First-principles data

With r2SCAN meta-GGA, we obtain for the Ru-F complex formed by replacing two Cu atoms with one Ru and one F in Cu (copper) (space group Fm-3m) (108-site supercell, 2.90 Å apart, on lattice sites 2.53 Å apart, sharing no host neighbours) a shortest F-Cu distance of 2.18 Å and a displacement of F off the lattice site of 0.45 Å.